Computed values

According to CHGNet 0.3.0 (machine-learned potential), Co2 Ge1 Si1 (P21, #4) (+4.5% uniaxial strain along [100], other dimensions held) has a strain energy of 12.94 meV atom⁻¹ and a tension-positive uniaxial stress of 6.529 GPa.

At the PBEsol level, CaAgAs (P63/mmc) (+3% uniaxial strain along [11-20]) shows a strain energy of 5.831 meV atom⁻¹ and a tension-positive uniaxial stress of 3.068 GPa.

At the GFN1-xTB (tight binding) level, Al1 Ga1 In2 N4 (Pm, #6) (+2% uniaxial strain along [001], other dimensions held) shows a strain energy of 2.458 meV atom⁻¹ and a tension-positive uniaxial stress of 2.584 GPa.

At the PBEsol level, Au2 In3 Pd2 Sn1 (Amm2, #38) (+2.4% uniaxial strain along [001], other dimensions held) (remark: doubtful) shows a strain energy of 5.302 meV atom⁻¹.

According to PET-OMAD-S (machine-learned potential), Al1 B1 N2 (P-4m2, #115) (-0.5% biaxial strain in the (001) plane) has a strain energy of 0.606 meV atom⁻¹ and a half-trace of the in-plane stress tensor (compression negative) of -2.427 GPa.

At the PET-OMat-S (machine-learned potential) level, Ge1 O6 Si2 (C2, #5) (+1% uniaxial strain along [001]) shows a strain energy of 0.380 meV atom⁻¹ and a tension-positive uniaxial stress of 0.881 GPa.

At the MEAM (force field) level, wurtzite AlN (P63mc) (-0.75% biaxial strain in the (0001) plane) shows a strain energy of 1.324 meV atom⁻¹ and a half-trace of the in-plane stress tensor (compression negative) of -2.758 GPa.

According to SevenNet-0 (machine-learned potential), GeSc2Se2Te2 (Pmm2) (+0.75% biaxial strain in the (010) plane) has a strain energy of 0.817 meV atom⁻¹ and a half-trace of the in-plane stress tensor (compression negative) of 0.631 GPa.

According to PET-MAD-S 1.6 (machine-learned potential), Se4 Ti1 Zr1 (I-4m2, #119) (+3% uniaxial strain along [100]) has a strain energy of 11.16 meV atom⁻¹ and a tension-positive uniaxial stress of 4.656 GPa.

At the CHGNet 0.3.0 (machine-learned potential) level, Mo1 Nb1 S8 Ti2 (C2/m, #12) (+0.5% biaxial strain in the (100) plane) shows a strain energy of 0.211 meV atom⁻¹ and a half-trace of the in-plane stress tensor (compression negative) of 0.346 GPa.

According to PET-OMat-S+D3(BJ) (machine-learned potential), S3 Se3 Sn2 Ti1 (P3m1, #156) (-2.25% biaxial strain in the (0001) plane, other dimensions held) has a strain energy of 10.78 meV atom⁻¹ and a half-trace of the in-plane stress tensor (compression negative) of -3.574 GPa.

According to PBEsol, Co5 Pd2 (C2/m, #12) (+3% biaxial strain in the (100) plane, other dimensions held) (remark: doubtful) has a strain energy of 29.71 meV atom⁻¹.

At the PET-OMAD-S (machine-learned potential) level, Ge5 Si6 Sn1 (Cm, #8) (+3% shear strain between [010] and [100]) shows a strain energy of 1.976 meV atom⁻¹ and a shear stress component of 0.926 GPa.

At the PBE level, a freestanding sheet of S4 Sn1 Ti1 (+1.2% biaxial strain in its plane) shows a strain energy of 2.273 meV atom⁻¹ and an average in-plane stress σ_2D (+ tensile, − compressive) of 0.925 N/m.

At the MACE-MPA-0 (machine-learned potential) level, Mo1 N2 V1 (P3m1, #156) (-0.5% biaxial strain in the (0001) plane) shows a strain energy of 0.953 meV atom⁻¹ and a half-trace of the in-plane stress tensor (compression negative) of -3.240 GPa.

At the non-SCC DFTB (tight binding) level, O2 Si1 (C2, #5) (+2% biaxial strain in the (001) plane) shows a strain energy of 5.061 meV atom⁻¹ and a half-trace of the in-plane stress tensor (compression negative) of 2.503 GPa.

At the r2SCAN+D3(BJ)-ATM level, tetragonal Cu2S (+0.5% uniaxial strain along [110]) shows a strain energy of 0.085 meV atom⁻¹ and a tension-positive uniaxial stress of 0.383 GPa.

According to PBEsol, Ag1 Br4 Cu1 Rb1 (P42/mmc, #131) (-1% biaxial strain in the (100) plane) has a strain energy of 0.600 meV atom⁻¹ and a half-trace of the in-plane stress tensor (compression negative) of -0.268 GPa.

At the PET-OMat-S (machine-learned potential) level, C1 N1 Nb1 W1 (Pmm2, #25) (-4.5% biaxial strain in the (010) plane) shows a strain energy of 117.1 meV atom⁻¹ and a half-trace of the in-plane stress tensor (compression negative) of -39.83 GPa.

According to PBE, Cd1 S3 Zn2 (P3m1, #156) (-3% uniaxial strain along [11-20]) has a strain energy of 4.863 meV atom⁻¹ and a tension-positive uniaxial stress of -2.173 GPa.

At the MEAM (force field) level, Ni1 Pt7 (P2/m, #10) (+1% biaxial strain in the (001) plane) shows a strain energy of 3.044 meV atom⁻¹ and a half-trace of the in-plane stress tensor (compression negative) of 3.265 GPa.

According to PET-OMat-S (machine-learned potential), Mo1 W7 (P-4m2, #115) (+3% uniaxial strain along [110], other dimensions held) has a strain energy of 19.34 meV atom⁻¹ and a tension-positive uniaxial stress of 12.15 GPa.

According to PET-MAD-S 1.6 (machine-learned potential), o-HfO2 (Pca21, #29) (-1% biaxial strain in the (001) plane) has a strain energy of 3.420 meV atom⁻¹ and a half-trace of the in-plane stress tensor (compression negative) of -5.000 GPa.

At the PET-OMat-S (machine-learned potential) level, Si8 Ti3 Zr1 (C222, #21) (+2% uniaxial strain along [100], other dimensions held) shows a strain energy of 4.196 meV atom⁻¹ and a tension-positive uniaxial stress of 4.378 GPa.